DFT results

compound, space group, theory, remark, E_form [eV atom⁻¹]
magnesium lead oxide Mg3Pb5O8, #44, SevenNet-0 (machine-learned potential), doubtful: it relaxed to a cell whose proportions differ from the given one's by over 8%, -1.6
HgMg2S2Se, #156, PBE+D3(BJ), doubtful: it includes the strain energy of another functional's geometry, -1.0